Simulation summary

BaHf(PO₄)₂ [P3̄], at 300 K
functional: r²SCAN
lattice thermal conductivity (a): 1.5 W/(m K)
lattice thermal conductivity (b): 1.5 W/(m K)
lattice thermal conductivity (c): 1.1 W/(m K)

YSc₂N₃ [Immm], at 600 K
functional: r²SCAN
lattice thermal conductivity (a): 6.0 W/(m K)
lattice thermal conductivity (b): 5.2 W/(m K)
lattice thermal conductivity (c): 4.6 W/(m K)

Ga₂O₃ [P6₃/mmc], at 300 K
functional: r²SCAN
lattice thermal conductivity: 6.2 W/(m K)
isotopically pure lattice thermal conductivity: 6.2 W/(m K)
lattice thermal conductivity in 100 nm grains: 5.0 W/(m K)
lattice thermal diffusivity: 2.0 mm²/s
isochoric heat capacity: 3.04 MJ/(m³ K)
heat capacity weighted anharmonic linewidth percent of frequency: 4.2
expt.: Ga2O3 (β, C2/m): thermal conductivity = 0.2 W/(cm K), or 20 W/(m K)

MgCo₂SbO₆ [R3], at 600 K
functional: r²SCAN+U
lattice thermal conductivity: 6.3 W/(m K)
isotopically pure lattice thermal conductivity: 6.3 W/(m K)
lattice thermal conductivity in 100 nm grains: 4.3 W/(m K)
lattice thermal diffusivity: 1.7 mm²/s
isochoric heat capacity: 3.68 MJ/(m³ K)
heat capacity weighted anharmonic linewidth percent of frequency: 2.5